crystal, method, remark, 0 K thermochemical threshold energy [eV]
gas-phase dissociative electron attachment e⁻ + Al(vinyl)Cl2 → AlCl2 + C2H3⁻, PBE0-D3(BJ)//ωB97X-D3(BJ), not checked against measurements, 3.24